DFT results

| compound | space group | system | method | remark | result |
|---|---|---|---|---|---|
| wurtzite aluminum nitride | P6<sub>3</sub>mc, hexagonal | silicon-vacancy pair (Si<sub>Al</sub>–V<sub>N</sub>), spin magnetic moments of 1 and 0 μB in charge states -1 and -2, respectively, metastable in charge state -2 | HISS | one charge is never the lowest (negative U) | mass-weighted displacement ΔQ between the charge states (-1/-2) 1.30 amu^½ Å; largest displacement of an atom between the charge states (-1/-2) 0.13 Å |
| cubic diamond (carbon) | - | sodium substitutional (Na<sub>C</sub>), overall spin moment 1 μB when the defect charge is -2, 0 μB when it is -3 | HSE | an unsure charge correction | mass-weighted displacement ΔQ between the charge states (-2/-3) 0.71 amu^½ Å; largest displacement of an atom between the charge states (-2/-3) 0.12 Å |
| rutile TiO2 | P42/mnm | Ni on Ti's site, net spin 0 μB at charge 0 and 1 μB at charge -1 | r²SCAN | the same atoms are lower as another defect; the spin is unsure; depends on the cell's size | mass-weighted displacement ΔQ between the charge states (0/-1) 2.18 amu^½ Å; largest displacement of an atom between the charge states (0/-1) 0.13 Å |
| diamond cubic Si | Fd-3m | interstitial Si, net spin 0 μB at charge 0 and 1 μB at charge -1 | r²SCAN | one charge would lose its carrier to a band | mass-weighted displacement ΔQ between the charge states (0/-1) 1.05 amu^½ Å; largest displacement of an atom between the charge states (0/-1) 0.07 Å |
| α-quartz germanium dioxide | - | hydrogen interstitial (H<sub>i</sub>), overall spin moment 1 μB when the defect charge is 0, 0 μB when it is -1 | r²SCAN | one charge is never the lowest (negative U) | mass-weighted displacement ΔQ between the charge states (0/-1) 9.28 amu^½ Å; largest displacement of an atom between the charge states (0/-1) 0.86 Å |
| wurtzite gallium nitride | - | beryllium-calcium pair (Be<sub>Ga</sub>–Ca<sub>Ga</sub>), overall spin moment 1 μB when the defect charge is +1, 0 μB when it is 0 | HISS | - | mass-weighted displacement ΔQ between the charge states (+1/0) 1.99 amu^½ Å; largest displacement of an atom between the charge states (+1/0) 0.16 Å |
| cubic indium oxide | - | iridium on the indium site (Ir<sub>In</sub>), 6-fold O-coordinated In site, mean distance 2.18 Å, total magnetic moment 1 μB for q = +1 and 0 μB for q = 0 | HISS | - | mass-weighted displacement ΔQ between the charge states (+1/0) 1.40 amu^½ Å; largest displacement of an atom between the charge states (+1/0) 0.10 Å |
| 4H-silicon carbide | - | arsenic-chlorine pair (As<sub>Si</sub>–Cl<sub>C</sub>), Si_h–C_k site pair, total magnetization 1 μ_B (q = +3) and 0 μ_B (q = +2) | HSE | the pair isn't bound at some charges | mass-weighted displacement ΔQ between the charge states (+3/+2) 2.05 amu^½ Å; largest displacement of an atom between the charge states (+3/+2) 0.22 Å |
| interstitial H near the interface of h-BN on monolayer WSe2 | - | 3.3 Å into the h-BN from interface 2, bonded to 1 N at charge +1, bonded to 2 B at charge -1 | HSE06+D3(BJ) | one site in one model; includes a wider rearrangement of the stack; not converged with the cell's size; this method missed its lab check; includes rebonding | mass-weighted displacement ΔQ between the charge states (+1/-1) 31.5 amu^½ Å |
| A-type lanthanum oxide | - | tin on the lanthanum site (Sn<sub>La</sub>), overall spin moment 1 μB when the defect charge is 0, 0 μB when it is -1 | r²SCAN | one charge is never the lowest (negative U) | mass-weighted displacement ΔQ between the charge states (0/-1) 2.66 amu^½ Å; largest displacement of an atom between the charge states (0/-1) 0.17 Å |
| HfZrO4 | Pc | C on O's site, on the O site with 2 Hf + 2 Zr neighbours at a mean 2.19 Å, net spin 0 μB at charge +2 and 1 μB at charge +1, in a metastable form at charge +2 | HSE | one charge is never the lowest (negative U) | mass-weighted displacement ΔQ between the charge states (+2/+1) 3.15 amu^½ Å; largest displacement of an atom between the charge states (+2/+1) 0.26 Å |
| monoclinic HfO2 | P21/c | Nb on Hf's site next to interstitial H, net spin 0 μB at charge 0 and 1 μB at charge -1 | r²SCAN | - | mass-weighted displacement ΔQ between the charge states (0/-1) 1.69 amu^½ Å; largest displacement of an atom between the charge states (0/-1) 0.16 Å |